Calculated properties

Fe₅Co intermetallic (space group Cmmm), (010) slab, film 6.0 angstroms in thickness by DFT-PBEsol (remark: doubtful) => density of states N(E) averaged over approximately E_F ± 0.2 eV 0.921 states/eV per atom
Zr₂Ag intermetallic (space group I4/mmm), (001) slab, film 18.2 angstroms in thickness by DFT (LDA) => density of states N(E) averaged over approximately E_F ± 0.2 eV 1.121 states/eV per atom
Fe₃PtNi₂ intermetallic (space group C2/m), (100) slab, film 15.3 angstroms in thickness by DFT-PBEsol => density of states N(E) averaged over approximately E_F ± 0.2 eV 0.749 states/eV per atom, spin polarization P close to the Fermi level -48.76 %, maximum spin magnetic moment on a single atom 2.979 μ_B
Fe₂CoNi intermetallic (space group Cmcm) by DFT-PBE => density of states N(E) averaged over approximately E_F ± 0.2 eV 0.855 states/eV per atom, spin polarization P close to the Fermi level -63.74 %, maximum spin magnetic moment on a single atom 2.755 μ_B
ZrTi3N4 (space group C2/m) by r2SCAN+D3(BJ) => density of states N(E) averaged over approximately E_F ± 0.2 eV 0.394 states/eV per atom
Co₃Ga intermetallic (space group P6₃/mmc), (0001) slab, film 4.0 angstroms in thickness by WC => density of states N(E) averaged over approximately E_F ± 0.2 eV 1.229 states/eV per atom, spin polarization P close to the Fermi level -69.88 %, maximum spin magnetic moment on a single atom 1.581 μ_B
AuGaAl intermetallic (space group P4mm), (110) slab, film 12.9 angstroms in thickness by optB88-vdW => density of states N(E) averaged over approximately E_F ± 0.2 eV 0.324 states/eV per atom
Li₂AgCd intermetallic, (100) surface slab, around 11 Å thick, {110} surface in the parent cubic setting, substitutional Au on the outermost Ag sites by DFT (LDA) (remark: doubtful) => density of states N(E) averaged over approximately E_F ± 0.2 eV 0.384 states/eV per atom
ordered Sn₀.₅Ge₀.₅ (space group P3m1) by DFT-PBE => density of states N(E) averaged over approximately E_F ± 0.2 eV 0.117 states/eV per atom
fcc Mg, (311) slab, film 6.8 angstroms in thickness by r2SCAN+D4 => density of states N(E) averaged over approximately E_F ± 0.2 eV 0.490 states/eV per atom
platinum palladium silicide PtPdSi (space group F4̄3m), (110) slab, film 8.1 angstroms in thickness by DFT-PBEsol => density of states N(E) averaged over approximately E_F ± 0.2 eV 0.465 states/eV per atom
WC-type NbN (space group P6̄m2), (112̄0) slab, film 7.4 angstroms in thickness by DFT-PBEsol => density of states N(E) averaged over approximately E_F ± 0.2 eV 0.547 states/eV per atom
rock-salt LuS (space group Fm-3m) by DFT-PBE => density of states N(E) averaged over approximately E_F ± 0.2 eV 0.406 states/eV per atom, avg. Fermi velocity v_F 9.514 10⁵ m/s
rocksalt AlAs, (001) slab, film 15.9 angstroms in thickness by DFT-PBE => density of states N(E) averaged over approximately E_F ± 0.2 eV 0.461 states/eV per atom
HfTiGe2Si2 (space group F222), (110) surface, 6.6 Å film by AM05 => density of states N(E) averaged over approximately E_F ± 0.2 eV 0.467 states/eV per atom
niobium hydride NbH (space group I4/mmm), (001) slab, film 11.8 angstroms in thickness by DFT-PBE => density of states N(E) averaged over approximately E_F ± 0.2 eV 0.853 states/eV per atom
vanadium oxide VO₂, (100) surface slab, film thickness ~11 Å by DFT (LDA) => density of states N(E) averaged over approximately E_F ± 0.2 eV 0.648 states/eV per atom
Fe (space group Fm-3m), (001) surface, 11.9 Å film by DFT-PBEsol (remark: doubtful) => density of states N(E) averaged over approximately E_F ± 0.2 eV 1.948 states/eV per atom
titanium tantalum carbide TiTaC (space group R3m) by DFT-PBEsol => density of states N(E) averaged over approximately E_F ± 0.2 eV 0.672 states/eV per atom, avg. Fermi velocity v_F 3.599 10⁵ m/s, Hill shear modulus 45.74 GPa, Hill Young's modulus E_H 127.5 GPa, elastic stiffness coefficient c11 366.4 GPa, elastic stiffness coefficient c12 137.2 GPa
Nb, (110) slab, film 13.9 angstroms in thickness by DFT-PBE => density of states N(E) averaged over approximately E_F ± 0.2 eV 1.363 states/eV per atom
palladium nickel germanide PdNiGe₂ (space group Pmc2₁), (010) slab, film 11.9 angstroms in thickness by DFT-PBE => density of states N(E) averaged over approximately E_F ± 0.2 eV 0.445 states/eV per atom
ordered Zr₀.₅Ti₀.₅Si (space group P2₁/m) by DFT-r2SCAN => density of states N(E) averaged over approximately E_F ± 0.2 eV 0.274 states/eV per atom
W, (111) slab, film 12.9 angstroms in thickness by DFT-PBE => density of states N(E) averaged over approximately E_F ± 0.2 eV 0.624 states/eV per atom
IrCuAl₂ intermetallic (space group P4/mmm) by DFT-PBEsol => density of states N(E) averaged over approximately E_F ± 0.2 eV 0.266 states/eV per atom, avg. Fermi velocity v_F 7.157 10⁵ m/s, Hill shear modulus 82.58 GPa, Hill Young's modulus E_H 215.0 GPa, elastic stiffness coefficient c11 266.6 GPa, elastic stiffness coefficient c12 134.5 GPa
rocksalt NiH, (001) slab, film 5.6 angstroms in thickness by WC (remark: doubtful) => density of states N(E) averaged over approximately E_F ± 0.2 eV 0.618 states/eV per atom
ε-Ti₂N by DFT-PBE => density of states N(E) averaged over approximately E_F ± 0.2 eV 0.500 states/eV per atom
Cu₂Al₃ intermetallic (space group I4/mmm), (101) slab, film 10.9 angstroms in thickness by DFT (LDA) => density of states N(E) averaged over approximately E_F ± 0.2 eV 0.403 states/eV per atom
Fe₂Pt₃Ni intermetallic (space group P2/m), (001) slab, film 6.6 angstroms in thickness by DFT-PBE => density of states N(E) averaged over approximately E_F ± 0.2 eV 1.131 states/eV per atom, spin polarization P close to the Fermi level -58.82 %, maximum spin magnetic moment on a single atom 3.119 μ_B
ZrSi2-type HfSi₂, (100) slab, film 3.7 angstroms in thickness by DFT-PBEsol => density of states N(E) averaged over approximately E_F ± 0.2 eV 0.796 states/eV per atom
titanium sulfide TiS₂ (space group P3̄m1), 2D slab, 4-layer-thick film by r2SCAN+rVV10 => density of states N(E) averaged over approximately E_F ± 0.2 eV 0.087 states/eV per atom
hcp Tc (space group P63/mmc), (10-10) surface, 7.1 Å film by DFT-PBE => density of states N(E) averaged over approximately E_F ± 0.2 eV 1.088 states/eV per atom
FeCoNi intermetallic (space group P3m1), (112̄0) slab, film 6.2 angstroms in thickness by DFT-r2SCAN => density of states N(E) averaged over approximately E_F ± 0.2 eV 0.849 states/eV per atom, spin polarization P close to the Fermi level -67.81 %, maximum spin magnetic moment on a single atom 3.134 μ_B